Calculated properties

| Formula | Symmetry | Case | Theory | Remark | Result |
|---|---|---|---|---|---|
| TaW3S2Se6 | No. 6 | neutral antisite tungsten on the selenium sublattice (W_{Se}) (site 5 of 6), 24 atoms per supercell | HSE06 | - | DOS near E_F (about ±0.4 eV) 0.321 states/eV per atom |
| A15 trivanadium silicide | - | chromium on the silicon site (Cr_{Si}), on 1 of 8 sublattice sites | r2SCAN | - | DOS near E_F (about ±0.4 eV) 1.090 states/eV per atom |
| Ti2Nb6GaB7 | No. 42 | middle impurity pair | r2SCAN | - | DOS near E_F (about ±0.4 eV) 0.292 states/eV per atom; binding energy E_b of the defect pair (negative for attraction) -0.261 eV |
| Zr8Se3S | No. 44 | - | PBEsol | doubtful: the average over energy may be far from the value at the Fermi level itself, and can even change the other way | DOS near E_F (about ±0.4 eV) 0.603 states/eV per atom |
| Hf6Zr2C3N5 | No. 8 | neutral carbon vacancy (V_{C}) (site 3 of 3), 48 atoms per supercell | HSE06 | - | DOS near E_F (about ±0.4 eV) 0.228 states/eV per atom |
| β-Ti3Au | - | molybdenum on the gold site (Mo_{Au}), 25% Mo doping | optB88-vdW | - | DOS near E_F (about ±0.4 eV) 1.304 states/eV per atom |
| TiMoSe4 | - | As substituting for Se (next to 1 Mo and 2 Ti) in a sheet, 6.25% As | HSE06 | - | DOS near E_F (about ±0.4 eV) 0.207 states/eV per atom |
| Ca3Pt2Ga9 | No. 12 | - | HSE06 | - | DOS near E_F (about ±0.4 eV) 0.257 states/eV per atom |